| formula | case | functional | remark | result |
|---|---|---|---|---|
| SiH4 on an initially clean (100) surface of NiO | non-dissociative adsorption, θ = 0.73 nm⁻² | r2SCAN+rVV10 | no Hubbard U | length of the shortest adsorbate-to-surface Si-Ni bond 2.68 angstrom; length of the shortest adsorbate-to-surface H-Ni bond 1.72 angstrom; length of the shortest adsorbate-to-surface Si-O bond 1.70 angstrom; maximum change in Si–H bond length upon adsorption 0.180 angstrom |
| SiH3(NEt2) adsorbed on bare NiSi(010), in the setting Pnma, whose b is the shortest axis | coverage 0.89 per nm², intact | vdW-DF2 | the thin slab distorts; the surface is metastable, as it has a lower form | length of the shortest adsorbate-to-surface Si-Ni bond 2.27 angstrom |